Calculated properties

At the r2SCAN level, Zr$_{2}$VAl$_{3}$ (P6$_{3}$/mmc) shows a formation energy per atom of -0.51 eV/atom.
At the r2SCAN level, a (100)-oriented surface of Li$_{3}$Pd (Fm-3m) shows a vacuum work function of 2.86 eV.
According to r²SCAN+U, CaCu$_{3}$O$_{4}$ (Pm-3n) has a shear modulus μ of 70 GPa and an E-modulus of 184 GPa.
At the r²SCAN+rVV10 level, a (10-11)-oriented surface of B$_{6}$P (R-3m) shows an ionisation energy of 6.09 eV.
At the r2SCAN level, a (101)-oriented surface of Na$_{2}$CuO$_{2}$ (Immm) shows a surface energy of 0.67 J/m^2.
According to r2SCAN, LiSc$_{2}$O (R-3m) has a density ρ of 2.74 g/cc, an E$_{hull}$ (compound itself excluded from the hull) of 158 meV/atom, a cohesive energy per atom of 4.58 eV/atom and a density of states at the Fermi energy of 0.35 per eV per atom.
According to r²SCAN+rVV10, PbPtTe (P2$_{1}$3) has a bulk modulus B$_{0}$ of 97 GPa.
According to r2SCAN, Li3Ni2Al4 (P-3m1) has a volume per atom of 12.8 Å3/atom.
According to HSEsol, LiAg$_{3}$Cu$_{4}$Al$_{8}$Te$_{16}$ (I-4) has a formation energy per atom of -0.52 eV/atom.
According to r²SCAN+rVV10, the (114) surface of Hf2Pt3 (I4/mmm) has a vacuum work function of 4.07 eV.
At the r2SCAN level, the (111) surface of Ca2TiO4 (Pbam) (atoms: as cut) shows an ionization potential (semilocal DFT) of 5.70 eV and an electron affinity at the semilocal level of 2.60 eV.
According to r2SCAN, a (110)-oriented surface of Mg$_{4}$CdTl$_{3}$ (P4/mmm) has a vacuum work function of 3.83 eV.
At the r2SCAN level, a (001)-oriented surface of SrGaAs (Pnma) (remark: on (001), next to Ga and Sr) shows an activation barrier E$_{a}$ for H$_{2}$(ads) dissociation calculated with the r2SCAN functional of 0.36 eV, a dissociative adsorption barrier of gas-phase H$_{2}$ (r2SCAN) of 0.265 eV and an E$_{TS}$ for H$_{2}$ dissociation in r2SCAN of 0.26 eV.
According to r2SCAN, Hf$_{2}$TiN (Immm) has a γ (most stable face and termination, N-rich limit) of 1.93 J/m^2 and an electron work function for the energetically most favorable surface orientation and termination in the nitrogen-rich limit of 3.74 eV.
According to r2SCAN, ilmenite-type CuVO3 (R-3) has a computed band-gap energy of 0.71 eV.
According to r2SCAN, Mg$_{3}$InN (Pm-3m) has a formation energy per atom of -0.43 eV/atom.